PET-OMAD-S (machine-learned potential) predicts that monoclinic ordered PbS0.25Se0.25Te0.5 (space group Cm, no. 8) has a Voigt–Reuss–Hill shear modulus of 22.42 GPa, an E_Hill of 57.68 GPa, a polycrystalline Poisson's ratio ν (Hill average) of 0.286, a polycrystalline longitudinal sound velocity of 3.016 km/s, a vt (polycrystal) of 1.650 km/s and a ΘD (elastic) of 176.0 K.

r²SCAN predicts that an orthorhombic Pt5NiCu6(0 0 1) slab (space group Immm, no. 71) (thickness t = 5.7 Å) has a net magnetization of 0.10 μB per atom.

HSE predicts that Ga on the Ge site (Ga_Ge) in monoclinic Ni5Al2Ge (space group C2/m, no. 12) (1 of 4 replaced) has a near-Fermi-level density of states (DOS, window half-width ≈ 0.4 eV) of 0.344 states/eV per atom.

HSE predicts that a neutral vacancy on the C sublattice (V_C) (site 2 of 4) in monoclinic Zr6NbMoC8 (space group C2/m, no. 12) (48 atoms per supercell) has a near-Fermi-level density of states (DOS, window half-width ≈ 0.4 eV) of 0.185 states/eV per atom.

MS-B86bl gives Hf on the Ta site (Hf_Ta) in tetragonal TaW6Mo (space group P4/mmm, no. 123) (1 of 4 replaced) a near-Fermi-level density of states (DOS, window half-width ≈ 0.4 eV) of 0.410 states/eV per atom.

vdW-DF3-opt2 predicts that trigonal SrY2S3 (space group P-3m1, no. 164) has a near-Fermi-level density of states (DOS, window half-width ≈ 0.4 eV) of 0.322 states/eV per atom.

HSE predicts that a neutral La self-interstitial (La_i) in tetragonal La8SiSb5 (space group I-4, no. 82) (28-atom cell, μi = μi(pure element)) (remark: doubtful: it includes the strain energy of another functional's geometry) has a formation energy E_f of 2.24 eV.

r²SCAN gives a tetragonal Mg5Pd4In4(1 0 1) slab (space group I4/m, no. 87) (thickness t = 9.9 Å) a near-Fermi-level density of states (DOS, window half-width ≈ 0.2 eV) of 0.383 states/eV per atom.

GGA-PBEsol gives P substituting for C in TaMo3C2N2 (space group P-6m2) (1 in 8) an energy of substitution of 0.24 eV.

LDA gives Ni on the Cu site (Ni_Cu) in monoclinic Ba2Cu2SSe2 (space group C2/m, no. 12) (1 of 8 replaced) a net spin magnetic moment per cell of 1 μB and a largest single-site spin moment (m_max) of 0.701 μB.

HSE gives a (001)-oriented film of Y6Ru5Ag (roughly 7 Å in thickness, corresponding to a {110} face of the cubic parent) a theoretical energy band gap of 0.00 eV.

N12-SX gives an orthorhombic LiLa2O3H(0 1 0) slab (space group Immm, no. 71) (thickness t = 7.5 Å) (remark: doubtful: it includes the strain energy of another functional's geometry) a surface energy γ of 0.94 J/m².